r²SCAN gives Pd6NbTa in P-6m2 an E_form of -0.43 eV/atom.

optB86b-vdW gives Ta4RhNi in I422 an E_form of -0.27 eV/atom.

MACE-MPA-0 (machine-learned potential) predicts that TaBiBa2O6 in Pmm2 has an E_form of -2.61 eV/atom.

PET-OMat-S (machine-learned potential) predicts that Ni4GeS4Se in R3m has an E_form of -0.16 eV/atom.

WC predicts that In5Ag8Ni in Amm2 (remark: doubtful: it includes the strain energy of another functional's geometry) has an E_form of 0.00 eV/atom.

r²SCAN predicts that LaNi2Ge2 in I4/mmm has an E_form of -0.72 eV/atom.

HSE06 gives Cu2AgCo in Pmm2 (remark: doubtful: it includes the strain energy of another functional's geometry) an E_form of 0.13 eV/atom.

AM05 gives NiTi3 in Pm-3n (remark: doubtful: it includes the strain energy of another functional's geometry) an E_form of -0.20 eV/atom.

revTPSS predicts that BiTl2SbO8 in Immm (remark: doubtful: it includes the strain energy of another functional's geometry) has an E_form of -0.91 eV/atom.

MACE-MPA-0 (machine-learned potential) gives MgCd2Se2Te in P3m1 an E_form of -0.74 eV/atom.

AM05 predicts that SnNi3Y2Ge4 in P-4m2 (remark: doubtful: it includes the strain energy of another functional's geometry) has an E_form of -0.61 eV/atom.

r²SCAN+rVV10 gives Mn5VTa4 in P4/mmm an E_form of -0.16 eV/atom.

PBEsol predicts that Al2Sr2O5 in Immm has an E_form of -2.74 eV/atom.

r²SCAN predicts that AgSbF6 in Fm-3m has an E_form of -2.23 eV/atom.

PBEsol gives InNb3O9 in P6mm an E_form of -2.20 eV/atom.

OFR2 gives HfNb2Si2C5 in R3m (remark: doubtful: it includes the strain energy of another functional's geometry) an E_form of -0.03 eV/atom.